Calculations on hexagonal TbPtIn (space group P-62m) with Meep, on r²SCAN yield a wire-grid PER at 193 nm of 14.4 dB and a WGP transmittance at 193 nm of 26 %.
Calculations on orthorhombic Ca3PdSi3 (space group Cmcm) with r2SCAN yield an intrinsic London penetration depth from r²SCAN, with any correction for spin-orbit coupling of 129 nm, a ξ0 (clean limit, r2SCAN + any SOC correction) of 505 nm, an electron–phonon coupling constant times mean square phonon energy (r2SCAN, including any spin–orbit correction) of 204 meV² and a logarithmic average phonon frequency ω_log of 18.6 meV.
With Boltzmann equation in the hybrid HSE06, we obtain for rhombohedral BaHf(BO3)2 (space group R-3c) a fractional contribution of the wave-like channel to κph at T = 300 K (BTE, HSE06 force constants) of 13.20 % and a mode-averaged relative phonon linewidth ⟨Γ/ω⟩ (HSE06 + BTE, 300 K) of 3.24 %.
With HSE06, we obtain for monoclinic Cu2ZnGeTe2S2 (space group C2) a computed bandgap energy of 1.10 eV.
With r2SCAN, we obtain for normal spinel MgIn2S4 a computed bandgap energy of 2.20 eV.
Calculations on rhombohedral ZnCrTi(PO4)3 (space group R3c) with r²SCAN+U yield a crystallographic density Dx of 3.48 g/cm³ and a signed distance to the hull of all other phases (positive above) of 8 meV/atom.
Calculations on a (100) slab of orthorhombic NaLiTe (space group Pnma) with r²SCAN+rVV10 yield a VBM depth below vacuum of 3.64 eV.
Calculations on orthorhombic Sc3RhO (space group Cmcm) with r2SCAN yield a phonon mean free path at 50% cumulative lattice thermal conductivity at 300 K (BTE, r2SCAN) of 9.7 nm, a relative weight of four-phonon processes in the scattering of heat-conducting phonons at 300 K (r2SCAN Boltzmann transport) of 6.6 % and a lattice thermal conductivity enhancement on isotopic purification at 300 K (r2SCAN) of 0.02 %.
With DD-r²SCANH with spin-orbit coupling, we obtain for Nb2SbS10 (space group P21212) a lowest direct band-to-band transition energy minus band gap in DD-r2SCANH of 0.05 eV.
Calculations on monoclinic Li2ZnSnS4 (space group Pc) with crystal optics for second-harmonic generation (r²SCAN+rVV10's bands, shifted to HSE06's gap) yield a min. phase-matched λ2ω of 680 nm, a birefringence Δn at 1550 nm of 0.047 and a walk-off angle along the optimal phase-matching direction at 1550 nm of 1.0 degrees.
With Boltzmann equation in r²SCAN, with Sb's mass set to 209, we obtain for cubic Ga8SbAs7 (space group F-43m) (temperature: 300, mass of: Sb, mass: 209.0) a directionally averaged κL at 300 K from the r2SCAN phonon BTE with one element's mass altered of 21.77 W m⁻¹ K⁻¹, a largest principal value of the r2SCAN BTE lattice thermal conductivity tensor at 300 K with the mass of one element artificially altered of 21.77 W m⁻¹ K⁻¹, a lowest directional κL at 300 K (r2SCAN, phonon BTE, mass of one element altered) of 21.77 W m⁻¹ K⁻¹, a ratio of κph along the most conductive direction to that along the least conductive at 300 K with one element assigned a different mass (Boltzmann transport, r²SCAN meta-GGA) of 1.00, a mean phonon thermal conductivity of the isotopically pure crystal at 300 K from the Boltzmann transport equation in r2SCAN, with the mass of one element altered of 22.26 W m⁻¹ K⁻¹ and a mean relative phonon linewidth at 300 K (BTE, r2SCAN, one element's mass changed) of 0.49 %.
With r2SCAN, we obtain for the (111) surface of B2 CoAl (space group Pm-3m) a surface energy γ of 2.61 J m-2.
With r2SCAN, we obtain for monoclinic Pb3TiO5 (space group P21) a shear modulus of 22 GPa and a Young's modulus of elasticity of 52 GPa.
Calculations on MgZn2S3 (space group Cmc21) with r²SCAN with independent particles and HSE06's gap, at 589 nm yield an optical birefringence at λ = 589 nm (provided ħω is below the direct bandgap) of 0.019 and a n at 589 nm (for ħω < direct Eg) of 2.24.
Calculations on trirutile Li2TiF6 with r²SCAN0 yield an ion-clamped dielectric constant of 2.23, a lowest optical phonon frequency at Γ of 73 cm^-1 and a maximum zone-center phonon frequency with LO-TO splitting of 746 cm^-1.
Calculations on Ga2GeTe (space group I-42d) with r²SCAN+rVV10 yield a r2SCAN-BTE κl ∥ a at 300 K of 11.05 W m⁻¹ K⁻¹, a lattice thermal conductivity along the b axis at 300 K (BTE, r2SCAN) of 11.05 W m⁻¹ K⁻¹, a c-axis lattice thermal conductivity at 300 K from the Boltzmann transport equation with r2SCAN of 9.56 W m⁻¹ K⁻¹, a phonon mean free path at 50% cumulative lattice thermal conductivity at 300 K (BTE, r2SCAN) of 90.9 nm, a directionally averaged lattice thermal conductivity κl at 300 K for a monoisotopic composition (Peierls–Boltzmann equation, r2SCAN) of 10.88 W m⁻¹ K⁻¹ and a relative weight of four-phonon processes in the scattering of heat-conducting phonons at 300 K (r2SCAN Boltzmann transport) of 10.9 %.